Simulation summary

As measured, Re (P63/mmc) has a = 2.76, c = 4.46 Å (hexagonal). hcp Re (P63/mmc) was studied in HSE06, where its a equals 2.748 Å and its unit-cell edge length c equals 4.444 Å.